## Ti2RuRh [Fm-3m], neutral H_{i} defect, 32-atom cell, from the pure elements
r²SCAN+rVV10 results
energy of formation: 0.2 eV

## LaRhAl5 [P4/mmm], neutral H interstitial, 28-atom cell, from the pure elements
PET-OMat-S (machine-learned potential) results
energy of formation: 0.0 eV

## KSb4F13 [I-4], neutral F vacancy (site 4 of 4), 36-atom cell, from the pure elements
r²SCAN+D3(BJ)-ATM results
remark: doubtful: it includes the strain energy of another functional's geometry
energy of formation: 4.7 eV

## MgAgP [F-43m], neutral P-on-Mg antisite, 24-atom cell, from the pure elements
PBEsol results
energy of formation: 3.1 eV

## Hf2Co3Si4 [P2_1/c], neutral V_{Co} defect (6-fold site), 36-atom cell, from the pure elements
SevenNet-l3i5 (machine-learned potential) results
energy of formation: 1.9 eV

## MgCr2O4 [Cmcm], neutral O vacancy (next to 4 Cr), 42-atom cell, from the pure elements
PBEsol results
remark: not the ground state
energy of formation: 4.9 eV

## InB3P2As2 [Amm2], neutral P-on-As antisite, 72-atom cell, from the pure elements
r²SCAN+D3(BJ)-ATM+SOC results
remark: doubtful: it includes the strain energy of another functional's geometry
energy of formation: -0.5 eV

## Ir5Ge7 [I4mm], neutral Ir-on-Ge antisite (site 3 of 3), 36-atom cell, Ge-rich
vdW-DF-cx results
remark: doubtful: it includes the strain energy of another functional's geometry
energy of formation: 2.4 eV

## InGa2Al5N8 [Pmm2], neutral Ga_{Al} defect (site 4 of 4), 32-atom cell, from the pure elements
r2SCAN results
energy of formation: 2.5 eV

## La2PbSnO6 [R3], neutral Sn vacancy, 40-atom cell, from the pure elements
r2SCAN results
energy of formation: 5.5 eV

## AgAuCl4, neutral V_{Cl} defect (1-fold site) in a sheet, 36-atom cell, from the pure elements
r²SCAN+D3(BJ)-ATM results
remark: doubtful: it includes the strain energy of another functional's geometry
energy of formation: 1.7 eV

## VCo4Al5 [P4/mmm], neutral Vac_{V} defect, 40-atom cell, from the pure elements
PET-OMat-S (machine-learned potential) results
energy of formation: 1.5 eV

## Ga9NAs8 [P31m], neutral As_{i} defect, 36-atom cell, from the pure elements
r2SCAN results
energy of formation: 2.1 eV

## ScZr3Zn8 [P3m1], neutral Zn_{Zr} defect (next to 3 Sc, 12 Zn and 1 Zr), 36-atom cell, from the pure elements
HSE06 results
remark: doubtful: it includes the strain energy of another functional's geometry
energy of formation: -0.2 eV

## Mg3BN3 [P6_3/m], neutral B_{i} defect, 28-atom cell, from the pure elements
HSE06 results
energy of formation: 4.1 eV

## Mg2Ir3Zn3 [Amm2], neutral N_{i} defect, 24-atom cell, from the pure elements
HSE06 results
remark: doubtful: it includes the strain energy of another functional's geometry
energy of formation: 1.2 eV

## TiMo6CrN8 [P-1], neutral C_{i} defect, 32-atom cell, from the pure elements
r2SCAN results
energy of formation: 3.4 eV

## SrTa2O6 [P4/mmm], neutral V_{Ta} defect, 36-atom cell, from the pure elements
PBEsol results
energy of formation: 14.8 eV

## ordered Ge0.5Si6.5C [Cm], neutral V_{Si} defect (site 8 of 10), 32-atom cell, from the pure elements
PET-OMat-S (machine-learned potential) results
energy of formation: 1.8 eV

## La2PoH4 [R-3m], neutral Cu_{i} defect, 49-atom cell, from the pure elements
r2SCAN results
energy of formation: 1.5 eV

## La3SeS2 [P-3m1], neutral V_{S} defect, 24-atom cell, from the pure elements
PET-MAD-S 1.6 (machine-learned potential) results
energy of formation: 5.3 eV

## Ca2InBi5 [I4/mmm], neutral V_{Bi} defect (next to 8 Bi and 4 Ca), 32-atom cell, from the pure elements
PET-OMAD-S (machine-learned potential) results
energy of formation: 0.5 eV

## Hf3VC2As2 [P3m1], neutral Vac_{Hf} defect (site 3 of 3), 32-atom cell, from the pure elements
PBEsol results
energy of formation: 5.3 eV

## Ir3PtNi4Si8 [Pm], neutral V_{Si} defect (site 6 of 8), 32-atom cell, from the pure elements
PBEsol results
energy of formation: 2.7 eV

## BaSi [Pnma], neutral V_{Ba} defect, 32-atom cell, Si-rich
r2SCAN results
energy of formation: 1.1 eV

## HfGe4SiN8 [R3m], neutral N vacancy (next to 1 Si), 28-atom cell, from the pure elements
r2SCAN results
remark: doubtful
energy of formation: 2.6 eV

## HfFeB4 [Cmmm], neutral C_{i} defect, 24-atom cell, from the pure elements
rMS-RPBEl results
remark: doubtful: it includes the strain energy of another functional's geometry
energy of formation: 5.0 eV

## Hf7C3 [R-3m], neutral C vacancy (site 2 of 2), 30-atom cell, Hf-rich
PBEsol results
energy of formation: 0.5 eV

## YAlSn2 [P4/mmm], neutral Al_{i} defect, 32-atom cell, from the pure elements
PBEsol results
remark: doubtful
energy of formation: 1.5 eV

## AgAl6 [R-3m], neutral V_{Al} defect (site 3 of 3), 28-atom cell, Ag-rich
MS0 results
remark: doubtful: it includes the strain energy of another functional's geometry
energy of formation: 0.8 eV

## ordered In0.25Al0.75As [I2_12_12_1], neutral V_{Al} defect (site 1 of 3), 32-atom cell, from the pure elements
r2SCAN results
energy of formation: 4.4 eV

## MgScZn3 [P2_1/m], neutral Mg_{Zn} defect (3-fold site), 40-atom cell, from the pure elements
HSE06 results
remark: doubtful: it includes the strain energy of another functional's geometry
energy of formation: 0.9 eV